Simulation summary

At the PET-OMat-S (machine-learned potential) level, ZrBr (zirconium(I) bromide) (space group R-3m) (remark: doubtful: it includes the strain energy of another functional's geometry) shows an enthalpy of formation of -1.1 eV per atom.

At the r2SCAN+D3(BJ) level, an ultrathin sheet of LaOI (lanthanum oxide iodide) (space group P4/nmm) (1 layer) shows an enthalpy of formation of -3.2 eV per atom.

At the DFT (LDA) level, Ni2ZnCu (space group Fm-3m) shows an enthalpy of formation of -0.1 eV per atom.

At the DFT-PBEsol level, Sc3AlN4 (space group Pm-3m) shows an enthalpy of formation of -1.8 eV per atom.

At the rev-vdW-DF2 level, an ultrathin sheet of orthorhombic palladium disulfide (1 layer) (remark: doubtful: it includes the strain energy of another functional's geometry) shows an enthalpy of formation of -0.2 eV per atom.

At the DFT-PBE level, HfMoZrTi2N5 (space group Cm) (remark: doubtful: it includes the strain energy of another functional's geometry) shows an enthalpy of formation of -1.6 eV per atom.

At the DFT (LDA) level, Cu2Al3 (space group P-3m1) (remark: doubtful: it includes the strain energy of another functional's geometry) shows an enthalpy of formation of -0.2 eV per atom.

According to DFT (LDA), an ultrathin sheet of ZnSiCS (space group R3m) (1 layer) (remark: doubtful: it includes the strain energy of another functional's geometry) has an enthalpy of formation of 0.3 eV per atom.

According to rVV10, an ultrathin sheet of PbSiCTe (space group R3m) (1 layer) has an enthalpy of formation of 0.7 eV per atom.

According to PET-OMAD-S (machine-learned potential), Zn3Hg3S4Se2 (space group P1) has an enthalpy of formation of -0.5 eV per atom.

According to PBE+D3, In2Ga2AlP5 (space group Cm) has an enthalpy of formation of -0.4 eV per atom.

According to r2SCAN+rVV10, WMoSeTe3 (space group Pm) (remark: doubtful: it includes the strain energy of another functional's geometry) has an enthalpy of formation of -0.3 eV per atom.